Within r2SCAN on HSE06 geometries, Y substituting for Hf adjacent to F substituting for O in ordered Hf₀.₅Zr₀.₅O₂ in Pc (polar orthorhombic phase, Hf and Zr in alternate (001) planes, charge -1, spin 1/2, on the O site with 1 Hf and 2 Zr at a mean 2.11 Å, about C1 symmetry, nucleus: Y with 7 O at 2.15 to 3.00 Å and 1 F at 2.32 Å, part of the defect, 3.9 Å from the atom with the most spin) (remark: hardly checked against measurements for such a metal; this charge is never the stable one; the isotropic part lacks core polarization) is found to have an A_iso(⁸⁹Y) of 0.10 MHz and an axial component b of the ⁸⁹Y hyperfine tensor (where A∥ = a + 2b) of -0.07 MHz.
N substituting for O adjacent to Ca substituting for Y in cubic yttrium oxide in Ia3̄ (charge +2, spin 1, on the Y site with 6 O at a mean 2.28 Å, about C1 symmetry, nucleus: Y with 6 O at 2.16 to 2.63 Å, 3.4 Å from the atom with the most spin) was studied in PBEsol on HSE06 geometries (remark: the isotropic part lacks core polarization), where its A_iso(⁸⁹Y) equals -2.78 MHz and its axial component b of the ⁸⁹Y hyperfine tensor (where A∥ = a + 2b) equals -0.71 MHz.